{"compound": "HNMe2 adsorbed on bare β-Si3N4(10-10)", "system": "coverage 0.76 per nm², intact", "method": "ωB97M-V//r²SCAN+rVV10", "remark": "not checked against measurements; a bond of the surface opens", "binding energy to the surface (negative if bound) [eV]": -2.88}
{"compound": "the reaction SiBrCl3* → SiCl3* + Br* on Si-terminated HfSi(210) (axes b < c < a)", "method": "harmonic transition-state theory on RPBE//rev-vdW-DF2", "remark": "the path may rise further; only an estimate, as no saddle converged; the reactant is unbound in this method, so this means little", "log10 of the rate constant of the forward reaction in s⁻¹ at 200 °C": 7.5, "log10 of the rate constant of the forward reaction in s⁻¹ at 300 °C": 8.4, "log10 of the rate constant of the forward reaction in s⁻¹ at 400 °C": 9.0}
{"compound": "amorphous InZnO_x (In/Zn = 1/1)", "system": "O atom (bonded to 3 In and 1 Zn; 1.84 Å from the defect) at interstitial H (charge -1; as a hydroxyl; nearest metals Zn at 2.5 Å, Zn at 2.7 Å, In at 2.8 Å, In at 2.8 Å and In at 3.0 Å)", "method": "r²SCAN", "remark": "such values missed their lab check; a learned potential made the glass; it may ionize in a larger cell; metals trap two of the electrons, and in HSE06 such forms are almost never as stable as charge +1", "¹⁷O quadrupolar coupling constant C_Q [MHz]": -1.91, "quadrupolar asymmetry parameter ηQ": 0.48}
{"compound": "Ge(111) with one F bonded to every outermost Ge atom", "system": "etch step (*Ge)3GeF + HCl(g) → (*Ge)2GeClF + *GeH (HCl breaking the Ge-Ge back bond), 1.25 nm² cell", "method": "rev-vdW-DF2//r²SCAN+rVV10", "remark": "not checked against measurements", "adsorption energy of the unreacted molecule (negative = exothermic) [eV]": -0.12, "reaction energy with the separated reactants as the zero of energy [eV]": 0.34}
{"compound": "amorphous phase of In-Ga-Zn-O with 1:1:4 cation stoichiometry", "system": "O atom (neighbours Zn at 1.94 Å (which has 4 O), Ga at 1.99 Å (4 O), Zn at 2.09 Å (4 O), In at 2.16 Å (5 O); 2.35 Å from the defect) at an O vacancy holding one H (charge +1; as H on metal; the missing O was bonded to 2 Ga and 2 Zn; nearest metals Ga at 1.8 Å, Ga at 1.9 Å, Zn at 2.5 Å, Zn at 2.7 Å and Zn at 3.3 Å)", "method": "r²SCAN ΔSCF", "remark": "not checked against measurements; a learned potential made the glass; includes a lasting rearrangement of the glass; without the cell's charged background, about 0.2 eV higher per unit of positive charge", "O 1s XPS binding energy shift vs. the mean over O atoms in the defect-free film [eV]": 0.43}
{"compound": "wurtzite GaN", "space_group": "P63mc", "system": "B on Ga's site next to In on Ga's site, charge +1, spin 1/2, about C1 symmetry, nucleus: In with 4 N at 2.09 to 2.16 Å, part of the defect, 3.83 Å from the atom with the most spin", "method": "HSE06", "remark": "the isotropic part lacks core polarization", "smallest-magnitude principal value of the ¹¹⁵In hyperfine tensor [MHz]": -2.22, "¹¹⁵In A-tensor principal component (middle in magnitude) [MHz]": -3.10, "largest-magnitude principal value of the ¹¹⁵In hyperfine tensor [MHz]": -3.34}
{"compound": "cubic W (wolfram)", "space_group": "#223", "system": "S_i, most stable site, S next to 5 W, S taken from S2 gas", "method": "r²SCAN+rVV10 on rescaled r²SCAN geometries", "remark": "not checked against measurements", "solution energy without ZPE correction [eV]": 3.25, "solution energy including r2SCAN zero-point energy [eV]": 3.32}
{"compound": "Zn2SnO4", "space_group": "P4122", "system": "interstitial P, with the pure elements as reservoirs", "method": "rev-vdW-DF2 with HSE06 band edges", "remark": "a lower state may be missing; an unsure finite-size correction; not checked against measurements", "defect formation energy at mid-gap [eV]": -0.47, "favored charge state for the Fermi level at the gap center [e]": 5}
{"compound": "gas-phase reaction of (η5-C5H5)In with HBr to form InBr and C5H6", "method": "CCSD(T)//ωB97X-D3(BJ)", "remark": "the same calculation in ωB97M-V missed its lab check on activation energies; its basis overbinds saddles with such heavy atoms, so the barrier is probably too low", "enthalpy barrier at 298 K with respect to the free reactants on the singlet potential energy surface [kJ/mol]": 38.4}
{"compound": "CdI2-type hafnium disulphide", "system": "Ir_Hf", "method": "r²SCAN+rVV10 with HSE06 band edges", "remark": "a further charge may be stable", "q_max (stable charge states) [e]": 0.00, "lowest thermodynamically stable charge state [e]": -1}
{"compound": "diamond(100)(2×1) + 2.0 Cl/nm², adsorbed on the bare symmetric-dimer surface", "system": "reaction HCl(g) → Cl(surface) + 1/2 H2(g), 1.01 nm² cell", "method": "HSE06//r²SCAN+rVV10", "remark": "r2SCAN+rVV10 missed its lab check on metals; r2SCAN+rVV10's magnetism here may be an artefact", "mean energy of reaction for building up this coverage from zero [eV]": -1.07}
{"compound": "zinc blende AlN with Zn on 12.5% of the cation sites and Ge on 12.5% of the cation sites", "system": "stress-free, one quasi-random Al36Zn6Ge6N48 cell", "method": "r²SCAN", "remark": "not checked against measurements", "cell parameter a [angstrom]": 4.404}
{"compound": "rhombohedral lanthanum aluminum oxide", "space_group": "#167", "system": "Rh_Al", "method": "DD-RSH-CAM", "remark": "less sure for a partly filled d or f shell; r2SCAN misplaces the host's 4f levels; the host's gap may be too wide", "(2+/+) defect level above the top of the valence band [eV]": 1.14, "(2+/+) defect level below the bottom of the conduction band [eV]": 5.28, "(+/0) defect level above the top of the valence band [eV]": 1.93, "(+/0) defect level below the bottom of the conduction band [eV]": 4.49, "(0/-) defect level above the top of the valence band [eV]": 5.03, "(0/-) defect level below the bottom of the conduction band [eV]": 1.39}
{"compound": "amorphous Ta50N32O18 with one added P atom", "system": "relaxed from the largest voids, mean over sites", "method": "PBEsol on r²SCAN geometries", "remark": "the same calculation in r2SCAN missed its lab check; a learned potential made the glass; a lower path may be missing; the glass settled further at some sites; single hops understate the barrier to diffusion", "migration barrier of the lowest-energy single hop, relative to its starting site [eV]": 1.60, "saddle-point solution energy of the lowest-barrier hop vs. bulk P [eV]": 0.58}
{"compound": "the aqueous cleavage of the Ge-O bond of Ge(OH)3-OGe(OH)3 (a cluster model of GeO2) by water", "system": "1 further explicit water, in pure water, associative path", "method": "r²SCAN-D4/SMD//B3LYP-D4", "remark": "this method missed its lab check", "Δ‡G at 25 °C (greatest increase from the reactants or any preceding local minimum) [kJ/mol]": 54.6, "log10 k (Eyring, per bond, k in s⁻¹, 25 °C, pure water)": 3.2}
{"compound": "wurtzite zinc(II) oxide", "system": "Ag_Zn-N_O complex, charge -1, spin 1/2, about C3v symmetry, nucleus: Zn with 1 N at 1.92 Å and 3 O at 1.99 to 2.02 Å, 1.92 Å from the atom with the most spin, mean of 3 alike", "method": "PBEsol on HSE06 geometries", "⁶⁷Zn electric quadrupole coupling e²qQ/h [MHz]": -17.5, "∫(ρ↑ − ρ↓) dV over the atom's Voronoi cell [electrons]": 0.017}
{"compound": "amorphous Ga2O3", "system": "Ga atom (bonded to 4 O; 3.80 Å from the defect) (the lower in shift of 2 such) at interstitial H (charge +1; as a hydroxyl; nearest metals Ga at 2.4 Å, Ga at 2.4 Å, Ga at 2.5 Å, Ga at 2.5 Å and Ga at 2.6 Å)", "method": "r²SCAN", "remark": "not checked against measurements; a learned potential made the glass; without the cell's charged background, about 0.2 eV higher per unit of positive charge; with the core hole its sign may differ", "Ga 1s binding energy shift in the initial-state approximation, relative to the Ga mean in the pristine film [eV]": -0.03, "ΔEB(Ga 1s, initial state) with respect to the same site in the defect-free cell [eV]": 0.22}
{"compound": "the reaction Sc(MeCp)3* + H* → Sc(MeCp)2* + MeCpH* on Al/Sc-terminated Al3Sc(111) precovered with 6.9 H per nm²", "system": "2.03 nm² cell, MeCpH: 1-methylcyclopentadiene", "method": "harmonic transition-state theory on optB88-vdW//rev-vdW-DF2", "remark": "the same calculation in rev-vdW-DF2 missed its lab check on clean surfaces' barriers; the surface itself rearranges; the layer rearranges into a higher form than its reference, and a lower one may exist; the search may have missed a lower arrangement of the layer; the path may rise further; the barrier may be too low, as DFT didn't follow the whole path; only an estimate, as no saddle converged; may be too fast, as any rise to the separated fragments isn't counted", "log10 of the site-normalized forward rate constant in s⁻¹ at unit coverages, 200 °C": -2.4, "log10 of the site-normalized forward rate constant in s⁻¹ at unit coverages, 300 °C": 0.5, "log10 of the site-normalized forward rate constant in s⁻¹ at unit coverages, 400 °C": 2.5}
{"compound": "ferroelectric Pca2_1 ZrO2(001) film sandwiched between Mo(110) electrodes under short-circuit conditions", "system": "8 cation planes thick, bcc Mo strained to fit the film, abrupt single-domain model, polarization counted from cubic fluorite, with 1/2 O added and 1/2 H added for each outermost cation at its top interface, polarized toward the top interface", "method": "TASK on r²SCAN+rVV10 geometries", "remark": "not checked against measurements", "shift in the top-electrode electron injection barrier, referenced to the stoichiometric interface [eV]": -0.06}
{"compound": "orthorhombic NiAl3 (nickel trialuminide)", "space_group": "#62", "system": "cementite-type structure, axes c < a < b, in shear on (110) along [001], other stresses relaxed", "method": "r²SCAN", "remark": "past the peak, where the crystal may have given way", "change in volume when sheared to 13.6% strain [%]": -0.2}
{"compound": "an extra La atom in amorphous SiO2 of ordinary density, built by bond switching", "system": "charge +1, Fermi level at mid-gap, mean over cells' lowest sites", "method": "DD-PBE0 on r²SCAN geometries", "remark": "not checked against measurements; the glass is a bond-switching model", "incorporation energy relative to an isolated La atom [eV]": -5.64}
{"compound": "amorphous phase of In-Ga-Zn-O with 2:1:1 cation stoichiometry", "system": "O atom (neighbours Ga at 1.96 Å (which has 5 O), Zn at 1.98 Å (4 O), Zn at 2.13 Å (5 O), In at 2.14 Å (6 O); 2.62 Å from the defect) at interstitial H (charge -1; as H on metal; nearest metals Ga at 1.6 Å, In at 2.6 Å, Ga at 2.7 Å, Zn at 2.7 Å and Ga at 2.8 Å)", "method": "LAK ΔSCF on r²SCAN geometries", "remark": "not checked against measurements; a learned potential made the glass; usually not the lowest form at this charge; without the cell's charged background, about 0.2 eV higher per unit of positive charge", "O 1s XPS binding energy shift vs. the mean over O atoms in the defect-free film [eV]": -0.48}
{"compound": "free-standing 1H-MoS2 monolayer with one top-face S monovacancy and a single F atom on the sheet", "method": "rev-vdW-DF2 on r²SCAN+rVV10 geometries", "remark": "r2SCAN+rVV10 missed the one such barrier measured; bonds of the sheet break open; partly strain, at r2SCAN+rVV10's lattice constant", "energy at the permeation saddle point (free-atom limit taken as zero) [eV]": 1.27, "transition-state energy for passing through the sheet, relative to ½ F2 [eV]": 2.44, "penetration TS energy referenced to an adatom on the defect-free sheet [eV]": 2.99}
{"compound": "Co substituting for Ti at the coincidence interface of C54 TiSi2(001) with Ti-terminated TiN(111)", "system": "one solute atom per 1.38 nm², matched at 7:19 surface cells, rotated by 4.2°, TiN strained by -3.1% and -3.6%, with a the shortest axis and c the longest", "method": "RPBE", "remark": "the same calculation in r2SCAN missed its lab check; an idealized interface, with no sites tried inside the TiN; the host has moments that may be an artifact; the interface was relaxed in a higher electronic state; the fracture surfaces are metastable; the conductor would break within itself first", "change in ideal work of separation per segregant atom, Rice-Wang thermodynamic model, segregant on the TiN fracture surface (negative if embrittling) [eV]": 1.58}